Simulation summary

[r²SCAN] Hf4BP3 (Pm-3m): bulk modulus = 162 GPa
[SevenNet-0 (machine-learned potential)] Li3AsO4 (P-43n): bulk modulus = 62 GPa